gaseous tin tetrafluoride (SnF4), Sn atom (bonded to 4 F), free molecule / r²SCAN on r²SCAN+rVV10 geometries / ground-state q_Bader(Sn) 2.66 e / final-state partial charge on Sn from Bader analysis, including the charge of the core hole 3.08 e
cassiterite (SnO2), Sn-site Pt, charge 0, atom: Sn with 6 O at 2.05 to 2.07 Å, 3.2 Å from the defect / DFT-r2SCAN / Sn Bader charge q (ground state) 2.57 e / defect-induced change in the Bader charge on tin -0.01 e
added Sn atom in a-Ti42C17N41, geometry-optimized from the largest cavities, site average / DFT-r2SCAN (remark: a learned potential made the glass) / Bader effective charge of Sn at the easiest hop's saddle, positive for electron loss 0.76 e / Bader atomic volume of Sn at the saddle point of the lowest-barrier jump 20.8 Å3 / magnetic moment of Sn at the saddle point of the lowest-barrier hop 0.0 μ_B / nearest-neighbor distance of Sn at the saddle point of the lowest-barrier hop 2.14 Å
added Sn atom in a-Ta36Si14N50, geometry-optimized from the largest cavities, site average / DFT-r2SCAN (remark: a learned potential made the glass) / Bader effective charge of Sn at the easiest hop's saddle, positive for electron loss 0.73 e / Bader atomic volume of Sn at the saddle point of the lowest-barrier jump 19.6 Å3 / magnetic moment of Sn at the saddle point of the lowest-barrier hop 0.0 μ_B / nearest-neighbor distance of Sn at the saddle point of the lowest-barrier hop 2.14 Å
AlN in F-43m, Sn_N at the (111) intrinsic stacking fault, in the q = -1 charge state / r²SCAN (VASP) / Q_Bader(Sn), site nearest the fault plane -2.6 e / d_min(Sn–Al) at the site closest to the fault plane 2.315 Å / Sn off-site displacement (site nearest the fault plane) 0.02 Å / tin Bader net charge away from the fault (bulk-like site) -2.5 e / shortest Sn–Al bond length far from the fault 2.310 Å / off-site shift Δr(Sn) at a site remote from the fault 0.00 Å
added Sn atom in a-Ta4N5, geometry-optimized from the largest cavities, site average / DFT-r2SCAN (remark: a learned potential made the glass) / Bader effective charge of Sn at the easiest hop's saddle, positive for electron loss 0.63 e / Bader atomic volume of Sn at the saddle point of the lowest-barrier jump 19.9 Å3 / magnetic moment of Sn at the saddle point of the lowest-barrier hop 0.0 μ_B / nearest-neighbor distance of Sn at the saddle point of the lowest-barrier hop 2.17 Å
Au in Fm-3m, Sn_Au at the (111) intrinsic stacking fault / r²SCAN (VASP) / Q_Bader(Sn), site nearest the fault plane 0.9 e / d_min(Sn–Au) at the site closest to the fault plane 2.942 Å / Sn off-site displacement (site nearest the fault plane) 0.02 Å / tin Bader net charge away from the fault (bulk-like site) 0.9 e / shortest Sn–Au bond length far from the fault 2.937 Å / off-site shift Δr(Sn) at a site remote from the fault 0.00 Å
Sn single atom on pristine 1T-phase ZrS2 monolayer, free-standing, as adsorbed / r²SCAN+rVV10 / Bader charge of Sn 1.11 e / nearest-neighbor Sn–S distance 2.60 Å / nearest-neighbor Sn–Zr distance 3.42 Å